Calculated properties

Compound, Symmetry, Case, Theory, Remark, Smallest-magnitude ¹¹B A-tensor principal component [MHz], Boron-11 HFC principal value (second largest in magnitude) [MHz], Principal ¹¹B hyperfine coupling constant with the largest absolute value [MHz], Core spin-polarisation contribution to the ¹¹B Fermi contact term [MHz]
BN, F-43m, "vacancy of N, charge 0, spin 1/2, about D2d symmetry, nucleus: B with 3 N at 1.53 to 1.60 Å, with the most spin, mean of 4 alike", HSE06, in a test radical the isotropic part was over 25% off the all-electron value, 99.4, 102, 141, -14.8